Computed values

formula & symmetry & functional & result \\
\hline
β-Zn2V2O7 & C2/m & r²SCAN & average Bader charge of Zn 1.45 e; average Bader charge of V 2.31 e; average Bader charge of O -1.07 e \\
La6RuBr10 & P-1 & HSE & computed direct band gap 0.82 eV; computed band gap with SOC 0.74 eV \\
YHfCo4 & F-43m & r²SCAN & CIE 1976 lightness 82; a* (CIELAB colour) 0.00; b* 1; C* (CIELAB color) 1 \\
TiWZn & P4/nmm & r²SCAN & reflectance at 450 nm 58 %; reflectance at 550 nm 56 %; reflectance at 633 nm 60 %; reflectance at 650 nm 61 % \\
LaNi5Ge3 & Cmcm & r²SCAN & Re(ε) at 633 nm -3.4; imaginary part of the dielectric function at 633 nm 18 \\
MnTeS & P2/m & r2SCAN+rVV10 & Mn 3d electron count per atom (filled states) 5.4; centroid of the occupied Mn 3d PDOS (EF = 0) -3.53 eV; Te 5s electron count per atom (filled states) 1.9; centroid of the occupied Te 5s PDOS (EF = 0) -11.42 eV; Te 5p electron count per atom (filled states) 4.2; centroid of the occupied Te 5p PDOS (EF = 0) -2.98 eV \\
Fr2CeAg2Te4 & C2/m & r2SCAN+rVV10 & average Bader charge of Fr 0.76 e; average Bader charge of Ag 0.10 e; average Bader charge of Ce 1.70 e; average Bader charge of Te -0.86 e \\
LaPtZnGe2 & I-4m2 & r²SCAN & formation energy -0.81 eV/atom \\
Li3Nb6O11 & P-3m1 & r²SCAN & DOS at the Fermi level 0.037 per eV per atom \\
TaMnP & Pnma & r²SCAN & Ta 5d projected DOS at the Fermi level (states/eV per Ta atom) 0.58; Mn 3d projected DOS at the Fermi level (states/eV per Mn atom) 0.70; P 3p projected DOS at the Fermi level (states/eV per P atom) 0.080 \\
Rb3Fe2Se4 & Pnma & r2SCAN+rVV10 shifted to the HSE06 gap & refractive index n along [100] at λ = 589 nm 2.24; refractive index at 589 nm for light polarized along b 2.65; c-axis refractive index at 589 nm 2.24 \\
TaIrAl2 & P4/mmm & r²SCAN & Ta 5d projected DOS at the Fermi level (states/eV per Ta atom) 0.50; Ir 5d projected DOS at the Fermi level (states/eV per Ir atom) 0.14; Al 3p projected DOS at the Fermi level (states/eV per Al atom) 0.084 \\